Calculated properties

Within r2SCAN ΔSCF, an In atom (with a share of the trapped electrons; neighbours O at 2.13, 2.15, 2.19 and 2.33 Å; nearest metal Ga at 2.73 Å; 4.96 Å from the defect) at an O vacancy holding one H (charge -1; as H on metal; the missing O was bonded to 3 Ga; nearest metals Ga at 1.9 Å, Ga at 2.4 Å, Ga at 2.5 Å, Ga at 2.7 Å and Zn at 3.4 Å) in amorphous InGaZnO4 (cooled at 3 K/ps) (remark: not checked against measurements; a learned potential made the glass; it may ionize in a larger cell; metals trap two of the electrons, and in HSE06 such forms are almost never as stable as charge +1; without the cell's charged background, about 0.2 eV higher per unit of positive charge) is found to have an In 3d binding energy relative to the average for indium in the defect-free film of -0.31 eV.